rhombohedral Zr4C2AsO in R-3m
functional: SG4
density of states within about 0.2 eV of the Fermi level: 0.405 states/eV per atom

rock-salt tantalum(IV) carbide, -3.6% (111) biaxial strain
functional: GW (G0W0 from PBEsol)
density of states within about 0.2 eV of the Fermi level: 0.279 states/eV per atom
mean Fermi velocity: 10.49 10⁵ m/s